[PBEsol ΔSCF on r2SCAN+rVV10 geometries] pristine Cu(110), surface Cu atom (bonded to 7 Cu, and to C of the adsorbate; 0.1 Å above the adsorbate-free surface's top heavy atom; Cu-Cu 2.46 to 2.54 Å, Cu-adsorbate C 2.08 Å) beside the adsorbed product of the step CoCp(CO)2 → Co(C5H5)(CO)* + CO*, surface concentration Γ = 0.93 nm⁻² (remark: its lab check passed, but had no case like this; the product may have lower forms): core-level Cu 2p3/2 binding energy (from the Fermi level, calibrated to one measured line) = 932.79 eV, core-level Cu 2p3/2 binding-energy shift (relative to the substrate's own line) = -0.02 eV